{"formula": "wurtzite-stannite Cu2HgSiSe4", "xc": "PBEsol", "median optical transition energy [eV]": 3.245}
{"formula": "Zn2Hg2SSe2Te", "sg": "Amm2", "xc": "B1WC", "remark": "doubtful: the run may have ended in a false, metastable or unconverged electronic or spin state", "median optical transition energy [eV]": 3.878}
{"formula": "Rb2ReCl6", "sg": "Fm-3m", "xc": "GW (G0W0 from r²SCAN)", "median optical transition energy [eV]": 11.76}
{"formula": "Cs6BiSbSe6", "sg": "R3m", "case": "fixed Cs6BiSbTe6 cell", "xc": "r2SCAN", "median optical transition energy [eV]": 5.465}
{"formula": "Se", "sg": "P-1", "case": "at 1 GPa", "xc": "r²SCAN+D3(BJ)", "median optical transition energy [eV]": 3.782}
{"formula": "Na2AlH5", "sg": "P4/mmm", "case": "+1.2% (110) biaxial strain", "xc": "HSE06+BSE", "median optical transition energy [eV]": 5.433}
{"formula": "B4BiAsSb2", "sg": "Amm2", "case": "+1.6% (001) biaxial strain", "xc": "HLE17", "median optical transition energy [eV]": 4.511}
{"formula": "SrPbGeSe4", "sg": "Ama2", "case": "+3.6% shear strain between [100] and [010]", "xc": "r²SCAN+rVV10", "median optical transition energy [eV]": 4.510, "strain-induced change in total energy [meV atom⁻¹]": 1.690, "shearing stress [GPa]": 0.532}